Formula  Symmetry  System  Functional  Remark  Result
MgYNiCu  F-43m  (110) surface, 11.4 Å film  OFR2  -  N(E) within ~0.2 eV of EF 0.727 states/eV per atom
YbAl2Si2  P-3m1  -  HSE06  doubtful  N(E) within ~0.2 eV of EF 0.132 states/eV per atom
Hf2Ge  I4/mcm  hafnium-site antimony (Sb_Hf), substitution level 1/16  PBEsol  -  N(E) within ~0.4 eV of EF 0.432 states/eV per atom
(11-20)-oriented CdZn3Se2Te2 surface  R3m  film thickness 8.4 Å  r²SCAN  -  electron affinity 3.64 eV
TaVO5  P4/nmm  neutral vanadium vacancy (Vac_V), 28-atom supercell, referenced to the pure elements  PBEsol  -  formation energy 16.20 eV
Sn4Ge3Si5  Pmm2  neutral Ge-on-Sn antisite (site 2 of 4), 24-atom cell, from the pure elements  r²SCAN  -  formation energy -0.25 eV
(100)-oriented CsCu2Cl2I surface  P21/m  film thickness 21.2 Å  HSE06  -  surface formation energy 0.11 J/m2
(110)-oriented VW3Cr4 surface  P4/mmm  film thickness 10.5 Å  r2SCAN+rVV10  -  surface formation energy 3.82 J/m2
ZrTaNb2  P4/mmm  W substituting for Nb, 25% W  PBEsol  -  N(E) within ~0.4 eV of EF 1.390 states/eV per atom
Zr2Ti2NbN5  R3m  neutral niobium antisite on the zirconium site (Nb_Zr) (site 2 of 2), 40-atom supercell, referenced to the pure elements  PET-OMAD-S (machine-learned potential)  -  formation energy 1.31 eV
ZrAuZn2  Fm-3m  (110) surface, 4.5 Å film  r²SCAN  -  work function φ 4.05 eV
Ra2ScPtO6  Fm-3m  oxygen-site sulfur (S_O), substitution level 1/24  r2SCAN+rVV10  -  N(E) within ~0.4 eV of EF 0.548 states/eV per atom
MnNi5P  P4/mmm  Pt substituting for Ni (11-fold site), 1 in 20  HSE06  doubtful  ΔE_sub -0.46 eV
Al7SiP6As2  P1  near configuration  r²SCAN  -  minimum distance between the two silicon atoms 3.733 Å
VW4Ge2Si8  Fmm2  neutral vanadium antisite on the germanium site, 45-atom supercell, referenced to the pure elements  r2SCAN+SOC  doubtful: it includes the strain energy of another functional's geometry  formation energy 0.58 eV
(11-20)-oriented La3Bi2S surface  P-3m1  film thickness 6.7 Å  HSE06  -  N(E) within ~0.2 eV of EF 0.328 states/eV per atom